We ran rSCAN on a two-dimensional (2D) nanosheet of Hf2SnS6 in C2/m (2 layers thick) and found that its hole mass (harmonic mean over directions) is 0.433 m_e. When a two-dimensional (2D) nanosheet of ordered SnS0.5Se1.5 in P21/m (1L) is calculated with r²SCAN+D3(BJ), the hole mass (harmonic mean over directions) is 0.410 m_e. We ran PBEsol+D3(BJ) on a two-dimensional (2D) nanosheet of thallous oxide (Tl2O) in R-3m (4 layers thick) (remark: doubtful) and found that its hole mass (harmonic mean over directions) is 2.677 m_e. When BiSbS3 in Cm is calculated with GLLB-SC, the hole mass (harmonic mean over directions) is 1.100 m_e.